PBEsol run on rock salt aluminum nitride, (001) biaxial strain, ε = -1% finished: lowest zone-center optical phonon frequency (negative if imaginary) = 446.6 cm⁻¹